{"compound": "a parallel bilayer of GaS sliding from AbbA BccB to AbbA CaaC stacking", "system": "under a vertical pressure of 1 GPa, sites lettered from the bottom, anions in capitals", "method": "HSE06-D3(BJ) on r²SCAN+rVV10 geometries", "remark": "not checked against measurements", "change in the electrostatic potential jump, upper minus lower vacuum [mV]": 22.5, "switchable out-of-plane polarization P_2D (half the absolute change in dipole per area) [pC/m]": 0.100}